Formula; Space group; System; Functional; Hole effective mass (harmonic mean over directions) [m_0]
cubic Li2O; Fm-3m; +3% uniaxial strain along [111]; r2SCAN; 1.433